Computed values

The vacancy–titanium complex (V(In)–Ti(In)) in bixbyite In2O3 (space group No. 206) (charge -1, spin 1/2, on the In site with 6 O at a mean 2.18 Å and the In site with 6 O at a mean 2.19 Å, about C1 symmetry) was studied in DFT-HSE06 (remark: this charge is never the stable one), where its spin population summed over all In atoms equals -0.02 electrons, its spin population summed over all O atoms equals 1.02 electrons and its spin population summed over all Ti atoms equals 0.00 electrons.